Computed values

optPBE-vdW gives Hf2LiNi3Al2 (space group P3m1) (on the lattice of Hf2PdNi3Al2) a mean density of states in a window of roughly ±0.2 eV centred on E<sub>F</sub> of 0.631 states/eV per atom.
v2-sregTM predicts that orthorhombic MnB<sub>4</sub> (space group #71) ((100)-plane biaxial strain: +1.2%) has a magnetic moment of 0.1 μB/atom.
SevenNet-l3i5 (machine-learned potential) predicts that monoclinic La<sub>2</sub>W<sub>2</sub>C<sub>3</sub> (space group #12) has a softest optical mode frequency at q = 0 (negative if unstable) of 93.24 cm-1.
DFT-PBEsol predicts that orthorhombic Zn<sub>2</sub>GaMg (space group #51) (ε_[001] = +2%, uniaxial) has a mean density of states in a window of roughly ±0.2 eV centred on E<sub>F</sub> of 0.318 states/eV per atom, a total energy per atom referenced to zero strain of 1.938 meV per atom and a uniaxial stress (tension positive) of 1.903 GPa.
SevenNet-0 (machine-learned potential) gives FeTe5 (space group Cmmm) (remark: doubtful: it relaxed to a cell whose proportions differ from the given one's by over 8%) a softest optical mode frequency at q = 0 (negative if unstable) of -66.23 cm-1.
PET-OMAD-S (machine-learned potential) predicts that monoclinic Sr<sub>2</sub>Mg<sub>2</sub>ZnHg<sub>3</sub>Si<sub>4</sub> (space group #8) (Cm ordering, 50% unlike pairs) has a V/N of 21 Å³ per atom.
TM gives SrPbMgH6 (space group P3m1) (+3.6% shear strain between [0001] and [1-100]) a 50th-percentile optical transition energy of 4.484 eV.
HSE06+D3 gives CTe2 (space group P42/mnm) a volumetric mass density of 3.666 g/cc, a nearest-neighbor distance averaged over all atoms of 1.896 Å, a cell length a of 7.079 Å, a c-axis length of 4.830 Å and an average first-shell bond length around the Te site of 1.896 Å.